{"formula": "anatase TiO2", "case": "titanium-site magnesium (MgTi), charge -1, spin 1/2, about C2v symmetry, nucleus: Ti with 6 O at 1.84 to 2.07 Å, 2.07 Å from the atom with the most spin, mean of 2 alike", "xc": "DFT-HSE06", "remark": "this charge is never the stable one", "⁴⁷Ti isotropic hyperfine coupling constant [MHz]": 3.35, "anisotropic HFCC b(⁴⁷Ti) in A∥ = A_iso + 2b [MHz]": -0.19, "⁴⁷Ti quadrupolar coupling constant [MHz]": 17.5, "η_EFG": 0.49, "integrated spin magnetization in the atom's Voronoi volume [electrons]": -0.023, "atomic s spin population ρ_s (PAW sphere) [electrons]": -0.001}